Simulation summary

Task: estimate the r²SCAN on HSE06 geometries result for the point defect Mg_B in h-BN (at the measured lattice, charge +1, spin 1, about C3v symmetry, nucleus: B with 3 N at 1.43 to 1.45 Å, 1.43 Å from the atom with the most spin, mean of 6 alike).
Answer: quadrupole coupling eQVzz/h of ¹¹B 3.73 MHz and net spin on the atom (in its Voronoi cell) 0.003 electrons